[rev-vdW-DF2//r2SCAN+rVV10] α-cristobalite SiO₂(101) with 4.9 single Si-OH groups per nm², reaction O-Hf(NEtMe)3* + H2S → O-Hf(NEtMe)2(SH)* + HNEtMe (co-reactant's ligand exchange; following O-H* + Hf(NEtMe)4 → O-Hf(NEtMe)3* + HNEtMe; the grafted Hf is bonded to one O and one OH of the surface), 1.63 nm² cell (remark: not checked against measurements): adsorption energy before reaction (negative if bound) = -0.45 eV, reaction energy after desorption of the gaseous product, relative to the separated reactants = -0.17 eV, energy of reaction from isolated reactants to isolated products, at the best site identified = -0.46 eV, reaction energy ΔE, separated reactants → adsorbed products (before desorption) = -0.57 eV, product desorption energy = 0.40 eV
[r2SCAN+rVV10] Si(110) surface with all other surface sites capped by H, reaction GeH3Cl(g) → GeH3* + Cl* (dissociative adsorption) at two bonded surface atoms (bare Si and bare Si), 1.25 nm² cell (remark: not checked against measurements): adsorption energy before reaction (negative if bound) = -0.54 eV, energy of reaction, from isolated reactants to product = -2.81 eV
[RPBE//r2SCAN+rVV10] otherwise hydrogen-terminated Ge(001) 2x1 surface, reaction SiHCl3(g) → SiHCl2* + Cl* (dissociative adsorption) at the two atoms of one dimer (bare Ge and bare Ge), 2.56 nm² cell (remark: not checked against measurements): adsorption energy before reaction (negative if bound) = 0.14 eV, energy of reaction, from isolated reactants to product = -0.62 eV
[HSE06-D3(BJ)//r2SCAN+rVV10 with a ωB97M-V cluster correction] Si0.5Ge0.5(100)-(2×1), with one Cl on each dimer atom, etch step Cl2(g) → Cl (held as an anion, near the surface but with no covalent bond to it) + Cl (on the site's own Ge and its neighbour Si), with the surface's Ge-Si (the named bond) parted (the first reaction of Cl2 near the Ge-Si dimer bond of (*Si)2(*SiCl)GeCl), at a site where one Si atom starts bonded to Cl at 2.04, Ge at 2.38, Ge at 2.39, Ge at 2.46 Å, 1.22 nm² cell (remark: not checked against measurements; one random arrangement of the alloy): adsorption energy before reaction (negative if bound) = -0.18 eV, reaction energy referenced to the separated reactants = 0.23 eV